Calculated properties

compound & space group & case & functional & D(E) averaged from about 0.4 eV below to about 0.4 eV above E$_F$ [states/eV per atom] \\
\hline
rock-salt InSe & Fm$\bar{3}$m, #225 & - & OFR2 & 0.443 \\
hexagonal Cu$_2$Si & P$\bar{6}$2m, #189 & neutral $\mathrm{V_{Si}}$ (site 2 of 2), 27-atom cell & LDA & 0.275 \\